First-principles data

compound & space group & functional & remark & result \\
\hline
monolayer InOCl stacked on monolayer WS$_{2}$ & - & HSE06 with r2SCAN's spin-orbit shift & - & calculated bandgap of WS$_{2}$ 2.04 eV; calculated bandgap of InOCl 4.25 eV \\
Gd$_{2}$Sn$_{2}$O$_{7}$ (110)/InAs (110) interface & - & r2SCAN+rVV10 & - & interface separation energy 0.572 J m⁻²; shortest interatomic distance across the interface 1.81 Å; interface dipole potential step ΔV -0.490 eV \\
SrO$_{2}$ (001) deposited on cubic ZnS (100) & - & r2SCAN+rVV10 with HSE06 band edges & - & band offset VBM(SrO$_{2}$) − VBM(ZnS) -0.622 eV; band offset CBM(SrO$_{2}$) − CBM(ZnS) 0.679 eV \\
CdCl2 on BiOBr & - & HSE06 with r2SCAN's spin-orbit shift & - & calculated bandgap of BiOBr 3.08 eV; calculated bandgap of CdCl$_{2}$ 5.39 eV \\
Nd$_{2}$O$_{3}$ (0001)/Bi$_{2}$Te$_{3}$ (0001) interface & - & r2SCAN+rVV10 & - & interface separation energy 0.307 J m⁻²; shortest interatomic distance across the interface 3.25 Å; interface dipole potential step ΔV 0.00856 eV \\
P-31m Ta2N(11-2-1) on Pna21 BeSiN2(100) & - & r2SCAN+rVV10 & - & shortest interatomic distance across the interface 2.04 Å; interface dipole potential step ΔV -0.303 eV \\
interface between AlSb and a-Al$_{2}$O$_{3}$ & - & r²SCAN & a learned potential made the glass; this method failed a lab check: effective work function on HfO₂ & effective work function 3.57 eV \\
monoclinic titanium tritelluride (TiTe$_{3}$) & P2$_{1}$/m, no. 11 & r2SCAN+rVV10 & - & calculated E$_{gap}$ 0.0 eV \\
interface between Y$_{3}$Ti and a-Al$_{2}$O$_{3}$ & - & r2SCAN with HSE06 band edges & a learned potential made the glass; doubtful & p-type barrier height 4.97 eV \\
Cd (0001)/PoO$_{2}$ (111) interface & - & r2SCAN+rVV10 & - & shortest interatomic distance across the interface 2.41 Å; interface dipole potential step ΔV -0.414 eV \\
Re (0001)/ZrO$_{2}$ (−111) (baddeleyite structure) & - & r2SCAN+rVV10 with HSE06 band edges & - & n-type barrier height 1.63 eV \\
cubic GeTe (111) deposited on rhombohedral MoS$_{2}$ (0001) & - & r2SCAN+rVV10 with HSE06 band edges & - & band offset VBM(GeTe) − VBM(MoS$_{2}$) 1.11 eV; band offset CBM(GeTe) − CBM(MoS$_{2}$) -0.0212 eV \\
PtCoO$_{2}$ (0001)/In$_{2}$Ge$_{2}$O$_{7}$ (110), fit 2 & - & r2SCAN+rVV10 with HSE06 band edges & this method failed a lab check: a barrier's change between two metals on one substrate & n-type barrier height 0.712 eV; p-type barrier height 3.17 eV \\
MoSeTe on WSeS & - & r2SCAN+rVV10 with HSE06 band edges & - & band offset CBM(MoSeTe) − CBM(WSeS) 0.533 eV \\
BeO$_{2}$H$_{2}$ (001)/RuSi (110) interface & - & r2SCAN+rVV10 & - & interface separation energy 0.551 J m⁻²; shortest interatomic distance across the interface 1.83 Å; interface dipole potential step ΔV -1.43 eV \\
MgRh$_{2}$O$_{4}$ (100)/AgGaS$_{2}$ (101) interface & - & r2SCAN+rVV10 & - & interface separation energy 1.97 J m⁻²; shortest interatomic distance across the interface 1.84 Å; interface dipole potential step ΔV -0.635 eV \\
CoSi (110)/BaZrN$_{2}$ (001), fit 2 & - & r2SCAN+rVV10 with HSE06 band edges & this method failed a lab check: a barrier's change between two metals on one substrate & n-type barrier height 0.220 eV; p-type barrier height 1.76 eV \\
YGa$_{2}$ (11-20)/Ge$_{2}$As$_{2}$Te$_{5}$ (0001) & - & r2SCAN+rVV10 with HSE06 band edges & this method failed a lab check: a barrier's change between two metals on one substrate & n-type barrier height -0.0983 eV; p-type barrier height 0.550 eV \\
hexagonal CuNbTe$_{2}$ & P6$_{3}$mc, no. 186 & r²SCAN & - & first-stage gravimetric Mg uptake capacity 3.9 % \\
Cu (110)/InSe (0001) (P-6m2) interface, fit 2 & - & r2SCAN+rVV10 & - & shortest interatomic distance across the interface 2.37 Å; interface dipole potential step ΔV 0.215 eV \\
W (110)/HfC (110) (rock salt structure) & - & r2SCAN+rVV10 & - & work of interfacial separation per unit area 4.99 J m⁻²; work of adhesion W$_{ad}$ (at most 2γ_metal) 4.99 J m⁻²; contact angle (CA) 73.9 degrees; interfacial separation 1.75 Å \\
Au (111)/ZrSiO$_{4}$ (100) (zircon structure) & - & r2SCAN+rVV10 & - & interfacial separation 2.30 Å \\
In (101)/NbSi$_{2}$ (0001) interface, fit 3 & - & r2SCAN+rVV10 & - & interface separation energy 1.93 J m⁻²; shortest interatomic distance across the interface 2.64 Å; work function difference (In minus NbSi$_{2}$) -0.167 eV \\
TaSi$_{2}$ (10-10)/NaCl (100) interface & - & r2SCAN+rVV10 & - & shortest interatomic distance across the interface 2.54 Å; interface dipole potential step ΔV 1.37 eV \\